We ran LDA on oxygen-site nitrogen in MgZn3O4 in I222, orthorhombic (biaxial ε_∥ = -1.5% on (100), doping level 1/16) and found that its total magnetization of the cell is 1 μB and its largest atomic spin magnetic moment is 0.494 μB. We ran PET-OMAD-S (machine-learned potential) on Bi2Sb2S3Te3(010) in Cm, monoclinic (6.2 Å thin film) (remark: doubtful: the cell's symmetry or starting geometry may have kept it from a lower structure) and found that its surface energy is 0.36 J/m2. When neutral hydrogen at an interstitial site in Li6ZnO4 in P42/nmc, tetragonal (periodic cell with 44 atoms) is calculated with PBE, the total magnetization of the cell is 1 μB and the largest atomic spin magnetic moment is 0.150 μB. We ran PET-OMat-S (machine-learned potential) on a neutral As-on-Al antisite (next to 2 As and 2 Sb) in Al3As2Sb in Imm2 (30-atom cell, from the pure elements) and found that its defect formation energy is 1.61 eV. When Bi4O4I3Br in Pm is calculated with LDA (remark: doubtful: it includes the strain energy of another functional's geometry), the formation energy per atom is -1.08 eV atom⁻¹. When chalcopyrite beryllium silicon nitride(110) (5.8 Å thin film) is calculated with HSE06, the conduction band minimum below the vacuum level is 2.85 eV. We ran PBEsol on Ag5Cl3Br2(100) in Immm, orthorhombic (5.9 Å thin film) and found that its ionisation energy is 5.38 eV. We ran PBE on WMo(010) in Cmmm, orthorhombic (9.0 Å thin film) and found that its work function is 4.76 eV. Experimentally, TiO2 (rutile, P42/mnm) has a mean surface energy of 2.2 J/m² (calorimetry). We ran SevenNet-l3i5 (machine-learned potential) on the (100) surface of rutile (titanium(IV) oxide) (4.6 Å thin film) and found that its surface energy is 0.59 J/m2. When a neutral Zn vacancy in MgZnO2 in P3m1 (36-atom cell) is calculated with r2SCAN, the total magnetization of the cell is 2 μB and the largest atomic spin magnetic moment is 0.301 μB. We ran PBEsol on a neutral Si vacancy in tetragonal WSi2 in I4/mmm (under -3.6% of biaxial strain in the (001) plane, 27-atom cell) and found that its near-Fermi-level density of states (DOS, window half-width ≈ 0.4 eV) is 0.302 states/eV per atom. We ran PBE on beta-trigermanium tetranitride(0001) (7.8 Å thin film) and found that its average distance from each atom to its closest neighbor is 1.825 angstrom, its height difference between the highest and lowest nuclei in the film is 6.946 angstrom and its shortest nearest-neighbor distance is 1.757 angstrom. We ran optB88-vdW on sulfur-site nitrogen (site 1 of 3) in TiSnS3Se in P3m1, trigonal (biaxial ε_∥ = +1.6% on (0001), doping level 1/12) (remark: doubtful: it includes the strain energy of another functional's geometry) and found that its substitution energy E_sub is 2.51 eV. Experimentally, SiO2 (P3221) has a = 4.913, c = 5.405 Å (α-quartz) and a density of 2.648 g/cm³ (quartz, single crystal, 298 K). When alpha-quartz silicon(IV) oxide is calculated with PBE, the unit cell dimension a is 5.023 angstrom, the unit cell dimension c is 5.511 angstrom, the volumetric mass density is 2.486 g/cm3, the average distance from each atom to its closest neighbor is 1.625 angstrom and the avg. distance from Si to its 4 NNs is 1.627 angstrom. We ran PET-OMAD-S (machine-learned potential) on Pb3S2Se in Immm, orthorhombic and found that its bulk elastic modulus is 52 GPa. When AuIn2Sb2(001) in P2/c, monoclinic (11.4 Å thin film) is calculated with PBE+D3(BJ), the near-Fermi-level density of states (DOS, window half-width ≈ 0.2 eV) is 0.332 states/eV per atom. When the (11-20) surface of zinc silicon diphosphide (ZnSiP2) in R3m, rhombohedral (3.8 Å thin film) is calculated with PBEsol, the conduction band minimum below the vacuum level is 4.35 eV. When NbSiC2 in P63mc, hexagonal is calculated with PBEsol, the unit cell dimension a is 3.201 angstrom, the unit cell dimension c is 10.96 angstrom, the volumetric mass density is 4.951 g/cm3, the average distance from each atom to its closest neighbor is 1.952 angstrom and the shortest nearest-neighbor distance is 1.914 angstrom. When a sheet of TiOBr in Pmmn (1 layer) is calculated with r2SCAN+D3(BJ), the average distance from each atom to its closest neighbor is 2.211 angstrom, the vertical distance between the top and bottom atoms is 5.154 angstrom, the unit cell dimension a is 3.370 angstrom and the b-axis lattice constant is 4.043 angstrom. We ran PBEsol on the (010) surface of CoNiAl2 in Pmc21 (4.9 Å film) and found that its average distance from each atom to its closest neighbor is 2.318 angstrom, its height difference between the highest and lowest nuclei in the film is 4.210 angstrom and its shortest nearest-neighbor distance is 2.265 angstrom. We ran LDA on MnZnS2(110) in P4/mmm, tetragonal (9.8 Å thin film) and found that its work function is 4.33 eV. When MoTiC2(11-20) in P-6m2, hexagonal (5.4 Å thin film) is calculated with r2SCAN (remark: doubtful: the cells may differ in a second way, such as a distortion that only some of them made, so their differences needn't come from the stated change), the work function is 4.31 eV. We ran r2SCAN on the (010) surface of InAl2Sb3 in Imm2 (13.5 Å film) and found that its average distance from each atom to its closest neighbor is 2.690 angstrom, its height difference between the highest and lowest nuclei in the film is 11.88 angstrom and its shortest nearest-neighbor distance is 2.647 angstrom. In experiments on ZrO2 (monoclinic, P21/c), the mean surface energy is 3.4 J/m² (surface enthalpy, anhydrous surface, averaged over facets, calorimetry on nanoparticles). We ran revPBE on the (010) surface of monoclinic ZrO2 in P21/c (10.5 Å film) (remark: doubtful: it includes the strain energy of another functional's geometry) and found that its surface energy is 2.24 J/m2.